First-principles data

TiNbO4 in P-421m by PW91 (remark: doubtful: it includes the strain energy of another functional's geometry) => formation energy -2.87 eV/atom
LaInAs in I41md by PET-OMat-S (machine-learned potential) => formation energy -0.73 eV/atom
Fe4Co2PtNi in Amm2 by PET-OMat-S (machine-learned potential) => formation energy -0.04 eV/atom
SrNi5In in Pnma by DFT (PBE) => formation energy -0.08 eV/atom
BaBiO2Br in I4mm by PBE+D3(BJ) => formation energy -1.97 eV/atom
Cs4Sn3S3 in Fmm2 by DFT (r2SCAN) => formation energy -0.73 eV/atom
NbWMo2S8 in Imm2 by r2SCAN+SOC (remark: doubtful: it includes the strain energy of another functional's geometry) => formation energy -1.02 eV/atom
Ta3SnS6 in P63/mcm by DFT (PBEsol) => formation energy -1.10 eV/atom
Mg3ZnO4 in P4/mmm by DFT (PBEsol) => formation energy -2.42 eV/atom
NbW2MoS8 in P3m1 by DFT (r2SCAN) (remark: doubtful: it includes the strain energy of another functional's geometry) => formation energy -1.01 eV/atom
Li2CdSiSe4 in I-4 by PBEsol+D3(BJ) => formation energy -0.76 eV/atom
Pb5S3Te2 in I4/mmm by AM05 (remark: doubtful: it includes the strain energy of another functional's geometry) => formation energy -0.39 eV/atom